We ran LAK on r²SCAN geometries on an O atom (bonded to 2 Ga and 1 Zn; 3.06 Å from the defect) at interstitial H (charge -1; as H on metal; nearest metals Zn at 1.7 Å, Zn at 1.9 Å, Zn at 2.0 Å, Zn at 3.1 Å and Zn at 3.4 Å) in In-Ga-Zn oxide (amorphous, 1:3:6 metal atomic ratio) (remark: such values missed their lab check; a learned potential made the glass; usually not the lowest form at this charge; includes a lasting rearrangement of the glass) and found that its ¹⁷O C_Q is 4.36 MHz.

We ran DFT (r2SCAN) on a Ge vacancy near the interface of SiO2 on Ge(001) (2.0 Å into the Ge from interface 1, at a site bonded to 4 Ge) (remark: one site in one model; shallow levels aren't counted) and found that its stable charge state throughout the Ge band gap is -2 e.

We ran HSE06 on r²SCAN geometries on a Ga atom (bonded to 4 O; 3.25 Å from the defect) at interstitial H (charge -1; as a hydroxyl; nearest metals Ga at 2.5 Å, Zn at 2.6 Å, Ga at 2.7 Å, Zn at 2.8 Å and Ga at 3.0 Å) in amorphous oxide of Ga and Zn in the atomic ratio 5:1 (remark: such values missed their lab check; a learned potential made the glass; metals trap two of the electrons) and found that its ⁷¹Ga quadrupolar coupling constant C_Q is 13.3 MHz.

When interstitial V in amorphous Ta₃₉Al₁₄N₄₇ (optimized from starting points in the largest free-volume pockets, avg. over sites) is calculated with DFT (r2SCAN) (remark: this method missed its lab check; a learned potential made the glass; single hops understate the barrier to diffusion), the smallest single-jump activation barrier is 1.17 eV and the dissolution energy at the saddle point of the lowest-barrier hop, relative to bulk V is 2.07 eV.

We ran r²SCAN+rVV10 on a shorted ferroelectric capacitor with P4mm PbZr₀.₅Ti₀.₅O₃(001) meeting the terminal Rh plane of RhAl(001) at both interfaces (16 cation planes thick, ending in (Zr,Ti)O2 below and PbO above, ordered alloy, CsCl-type RhAl strained to fit the film, abrupt single-domain model, polarized away from the top interface, at the interface that the polarization points away from) (remark: not checked against measurements; the electrode is strained by up to 5.2%) and found that its areal density of contacts between oxygen in the film and rhodium in the electrode is 6.3 per nm², its min. contact length (film O to electrode Rh) is 1.98 angstrom, its average length of interfacial contacts between O atoms of the film and Rh atoms of the electrode is 2.01 angstrom, its areal density of contacts between lead in the film and rhodium in the electrode is 6.3 per nm², its min. contact length (film Pb to electrode Rh) is 2.64 angstrom and its average length of interfacial contacts between Pb atoms of the film and Rh atoms of the electrode is 2.64 angstrom.

When Ce-doped In₂O₃ (Ia-3, 6.25% of In sites substituted, 1.9×10²¹ cm⁻³) (periodically repeated neutral dopants, site with 6 O neighbors and point symmetry 2, r2SCAN lattice constants of the pristine host, no SOC) is calculated with LAK on r²SCAN geometries (remark: not checked against measurements; another form is close in energy, and other methods may prefer it; dopant states pin the Fermi level, so the carrier count is an estimate), the doping-induced valence band edge shift (aligned at the host cores) is -0.072 eV, the VBM spectral weight is 93 %, the cerium character of the valence band edge is 1.6 %, the spin splitting at the top of the valence band (E_minority − E_majority) is 0.000 eV, the shift of the conduction band minimum on doping, referenced to the host atomic cores is 0.221 eV and the Bloch character retained by the conduction band edge is 90 %.

When intact adsorbed H2Se on hydroxyl-covered monoclinic HfO₂(-111) with OH densities of 2.3 nm⁻² (terminal) and 2.3 nm⁻² (bridging) (θ = 0.76 nm⁻²) is calculated with r²SCAN on r²SCAN+rVV10 geometries (remark: at best metastable, as a reacted form is lower), the ΔE_vac (adsorbate-covered minus adsorbate-free surface) is -0.19 eV.

We ran optB88-vdW on rev-vdW-DF2 geometries on an ordered monolayer of the thiol C6HF5S (R-SH → RS* + ½ H2, R = pentafluorophenyl) on clean TiN(100) surface (molecules packed at 2.8 per nm², 1 to a cell) (remark: not checked against measurements) and found that its reaction energy per molecule relative to the uncoated surface and gas-phase molecules (negative = favorable) is -1.98 eV.

We ran r²SCAN on r²SCAN+rVV10 geometries on a surface W atom (bonded to 10 W, and to O and S of the adsorbate; 0.1 Å above the adsorbate-free surface's top heavy atom) beside reacted SOCl2 (split into S (on W), O (on W) and 2 × Cl (on W)) on bare W(110) (coverage 0.88 per nm²) (remark: other products may be lower) and found that its ground-state q_Bader(W) is 0.47 e and its Bader charge of W with the core hole (hole charge included) is -0.07 e.

We ran DFT (r2SCAN) on an O atom (bonded to 2 In and 1 Ga; 3.74 Å from the defect) at an O vacancy holding one H (charge -1; as H on metal; the missing O was bonded to 4 In; nearest metals In at 1.5 Å, In at 2.1 Å, In at 2.2 Å, In at 2.5 Å and Zn at 3.7 Å) in In-Ga-Zn oxide (amorphous, 5:1:6 metal atomic ratio) (remark: not checked against measurements; a learned potential made the glass; it may ionize in a larger cell; metals trap two of the electrons, and in HSE06 such forms are almost never as stable as charge +1; without the cell's charged background, about 0.2 eV higher per unit of positive charge; with the core hole its sign may differ) and found that its initial-state oxygen 1s core-electron binding energy minus its mean value in the film without defects is -0.11 eV and its initial-state ΔBE(O 1s) vs. the same atom without the defect is -0.31 eV.

When Cl diffusion along the coincidence interface of Cu(111) with Ta-terminated trigonal Ta2N(0001) (matched at 13:9 surface cells, rotated by 13.9°, Ta2N strained by -1.2% and -1.2%) is calculated with DFT (r2SCAN) (remark: this method missed its lab check; an idealized interface), the segregation energy relative to the most stable site in bulk Cu (negative = favourable) is -0.93 eV.

We ran DFT (r2SCAN) on Al on Si's site next to a vacancy of O in alpha-quartz SiO2 (space group P3221) (net spin 0 μB at charge +1 and 1 μB at charge 0, in a metastable form at charge +1) (remark: it has rearranged away from the named sites; one charge is never the lowest (negative U); such energies were too low in their lab check) and found that its vertical emission energy for radiative capture of an electron by the defect in charge state +1 is 1.02 eV, its E_opt (vertical), electron photoionization to the conduction band from charge 0 is 6.56 eV, its vertical emission energy for radiative capture of a hole by the defect in charge state 0 is 0.05 eV and its Franck-Condon photoionization energy for hole release from charge +1 is 5.59 eV.